According to PBEsol, MgScNO (space group P4/mmm) (remark: without LO-TO splitting) has a highest-frequency Γ mode without LO–TO splitting of 541 cm^-1.

According to PET-MAD-S 1.6 (machine-learned potential), AgInSe (space group Cmcm) (remark: doubtful: it relaxed to a cell whose proportions differ from the given one's by over 8%; without LO-TO splitting) has a highest-frequency Γ mode without LO–TO splitting of 195 cm^-1.

According to MACE-MPA-0 (machine-learned potential), Mg2Cd2STe3 (space group Pmm2) (remark: without LO-TO splitting) has a highest-frequency Γ mode without LO–TO splitting of 295 cm^-1.

According to PBEsol, Pd5GeSi4 (space group P4/mmm) (remark: without LO-TO splitting) has a highest-frequency Γ mode without LO–TO splitting of 315 cm^-1.